Computed values

Within r²SCAN+D4, HfTa2Te6 (P-31m) is found to have a K0 of 29 GPa.
Within DFT-HSE06, Cu2InAlTe4 (I-4) is found to have a V/N of 29.1 Å^3/atom.
ordered Cu2Te2.5Se0.5 (Pmmn) was studied in DFT-r2SCAN (remark: another defect is cheaper), where its lowest E_f (antisite pair) equals 1.04 eV.
CeAl2Ge2 (P-3m1) was studied in DFT-r2SCAN (remark: the magnetic order is undecided), where its magnetization M equals 0.00 μ_B/atom.
Rb2AgVS4 (Fddd) was studied in r²SCAN+rVV10, where its density ρ equals 3.46 g/cm3, its energy relative to the most stable decomposition products equals -29 meV per atom and its cohesive energy equals 3.87 eV/atom.
CaGeO3 (P-1) was studied in DFT-HSE06, where its calculated smallest direct band-gap energy Eg,dir equals 5.23 eV, its calculated fundamental gap including spin–orbit effects equals 5.21 eV, its density ρ equals 3.90 g/cm3 and its energy relative to the most stable decomposition products equals 21 meV per atom. Experiment gives it a density of 3.75 g/cm³ (wollastonite type).
double perovskite Sr2CaTeO6 was studied in DFT-r2SCAN, where its modulus of rigidity equals 65 GPa and its modulus of elasticity equals 165 GPa.
Within DFT-PBEsol, Mn at infinite dilution in Sc2Zr3N4 (P-3m1) is found to have an E_sol(Mn_Zr) of 1.57 eV, a solution energy of Mn on the Zr site at saturation of 1.75 eV and a volume change per Mn atom substituting for Zr of -7.3 Å^3.
The (101) surface of BaLaTe4 (Pmma) was studied in DFT-r2SCAN, where its E_surf equals 0.35 J/m2.
A neutral oxygen vacancy in Magnéli phase V7O13 (μ_O at the O-rich limit) was studied in DFT-r2SCAN, where its formation energy equals 3.51 eV.
Within DFT-r2SCAN, the (01-12) facet of SmCuO2 (R-3m) (remark: 4f levels left out) is found to have an IP of 4.46 eV.
Within DFT-r2SCAN, the (11-2) facet of Gd2ZrO5 (C2/c) is found to have an IP of 6.22 eV.
Ra4SrHf5O15 (R-3m) was studied in DFT-r2SCAN, where its V/N equals 14.8 Å^3/atom.
Within DFT-r2SCAN, Sr2PbN2 (P42/mbc) is found to have a formation enthalpy of -0.55 eV/atom.
Ruddlesden-Popper Ca4Ti3O10 was studied in DFT-r2SCAN, where its formation enthalpy equals -3.42 eV/atom. Experiment gives it a formation enthalpy of -5664.7 kJ/mol (298 K).
Within DFT-PBEsol, the (10-10) facet of Ti2ZnN (P63/mmc) is found to have a work function of 3.55 eV.